Computed values

| Crystal | System | Theory | Remark | Dopant-induced VB edge shift (host-core reference) [eV] | Bloch spectral weight of the VB edge [%] | Proportion of the VBM wavefunction residing on Ge [%] | CBM shift upon doping, with host-core alignment [eV] | Bloch character retained by the conduction band edge [%] | Atom-projected weight of Ge at the conduction band edge E_C [%] |
|---|---|---|---|---|---|---|---|---|---|
| germanium-doped InP (F-43m) with a dopant concentration of 7.3×10²⁰ atoms/cm³ (3.7% of the indium replaced) | periodic doping, neutral charge state, lattice vectors held at pristine r2SCAN+rVV10 values, SOC off | HSE06 on r²SCAN geometries | not checked against measurements | -0.041 | 98 | 0.3 | -0.454 | 53 | 15 |